{"compound": "PdNb2S6", "system": "sheet", "method": "DFT-PBE", "DOS within ~0.4 eV of E_F [states/eV per atom]": 0.169}